Computed values

We ran r2SCAN+rVV10 shifted to the HSE06 gap on PI3 (P63) and found that its n_⊥c (λ = 589 nm) is 2.72 and its c-axis refractive index at 589 nm is 2.36.

When TlRuHF₆ (P1) is calculated with r2SCAN shifted to the HSE06 gap, the refractive index for 589 nm light polarised at an angle of 30° to the b-axis is 1.61, the index of refraction at 589 nm along a principal axis tilted 38° from a is 1.71 and the refractive index at 589 nm at 56° to the c axis is 1.76.

We ran r2SCAN+rVV10 shifted to the HSE06 gap on C12H16AgBF4N4O2 (P-4) and found that its n_⊥c (λ = 589 nm) is 1.55 and its c-axis refractive index at 589 nm is 1.63.

We ran r2SCAN+rVV10 shifted to the HSE06 gap on CsRbNaBi (P63mc) and found that its n_⊥c (λ = 589 nm) is 3.05 and its c-axis refractive index at 589 nm is 3.28.

When C₇H₄N₃OTl (P-1) is calculated with r2SCAN+rVV10 shifted to the HSE06 gap, the index of refraction at 589 nm along a principal axis tilted 24° from a is 1.71, the refractive index at 589 nm at 34° to the c axis is 2.13 and the refractive index for 589 nm light polarised at an angle of 50° to the b-axis is 2.45.

When thallium mercury protactinium iodide (Tl₂HgPaI₆) (R3) is calculated with r2SCAN+rVV10 shifted to the HSE06 gap, the n_⊥c (λ = 589 nm) is 2.03 and the c-axis refractive index at 589 nm is 2.09.

We ran r2SCAN+U shifted to the HSE06 gap on AcMoB₂O₆ (R-3) and found that its n_⊥c (λ = 589 nm) is 1.94 and its c-axis refractive index at 589 nm is 1.86.

We ran r2SCAN+rVV10 shifted to the HSE06 gap on rubidium lithium thorium selenide (Rb₂Li₂ThSe₄) (C2/m) and found that its refractive index at 589 nm at 6° to the c axis is 2.24, its RI at 589 nm (almost normal to the bc plane) is 2.33 and its refractive index for 589 nm light polarised parallel to the b-axis is 2.36.